| Compound | Symmetry | Case | Theory | Density of states within about 0.2 eV of the Fermi level [states/eV per atom] |
|---|---|---|---|---|
| B2NP | P-3m1 | at 2 gigapascals | GFN1-xTB (tight binding) | 0.140 |
| WGeSi | I4mm | at 12 GPa | PBEsol+SOC | 0.126 |